Calculated properties

Crystal	Space group	Case	Method	Formation energy [eV/atom]
orthorhombic CuMn2F6	Cmmm	-	r2SCAN+U	-2.5
CoNi3Ge3Sb	Pm	no spin	DFT-r2SCAN	-0.2
2H-GdI2	-	-	r2SCAN+rVV10	-1.5
orthorhombic CeRhSb	Pnma	-	DFT-PBE	-1.0
orthorhombic Cu2ZnB2S5	C2221	-	DFT-PBE	-0.4
Zr2V3Co	R-3m	-	DFT-r2SCAN	-0.1
CsCu2VSe4	Ama2	-	DFT-r2SCAN	-0.9
tetragonal NdRuSi	P4/nmm	-	DFT-r2SCAN	-0.8
monoclinic Rb2NaGdCl6	P21/c	-	DFT-r2SCAN	-2.4
orthorhombic NiRhF7	C2221	-	r2SCAN+U	-1.8
cubic SrCaNH	F-43m	-	DFT-PBE	-0.7
FeNbBr8	Cmcm	-	r2SCAN+rVV10	-0.9